First-principles data

Compound	Symmetry	System	Method	Remark	Binding energy (positive if they attract) (F_O(+1) + La_Hf(+1) → F_O–La_Hf(+2)) [eV]
monoclinic HfO2	P2_1/c	La–F complex (La_Hf–F_O)	PBE0	the host may rearrange around F_O–La_Hf(+2); the host may rearrange around La_Hf(+1)	0.20